First-principles data

Crystal & Space group & Case & Theory & Result \\
\hline
BaSc2Te4O12 & P-1 & -3.6% uniaxial strain along [100] & HSE06 & computed lowest direct band-gap energy E$_{dir}$ 4.902 eV; median energy of optical transitions 8.852 eV \\
calcium zirconium selenide & Pnma, orthorhombic & - & HSE03 & computed lowest direct band-gap energy E$_{dir}$ 0.843 eV \\